Simulation summary

BaCaF<sub>4</sub> (R-3m, No. 166), Lu at the Ba position, 1 of 4 replaced by PBEsol+D3(BJ) (remark: doubtful: it includes the strain energy of another functional's geometry) → substitution energy 2.2 eV
SnGe7 (Amm2), neutral Sn vacancy, 32-atom cell, Sn-rich by SevenNet-0 (machine-learned potential) → ΔE<sub>f</sub> 0.9 eV
GaAl<sub>2</sub>As<sub>2</sub>P (P3m1, No. 156), (11-20) facet, 7.9 Å thick film by HSE06@PBE → computed smallest valence-to-conduction band gap at the same k-point 2.158 eV
chalcopyrite magnesium silicon nitride, neutral Si vacancy, relative to the pure elements, supercell of 32 atoms by LDA (remark: doubtful: it includes the strain energy of another functional's geometry) → ΔE<sub>f</sub> 12.4 eV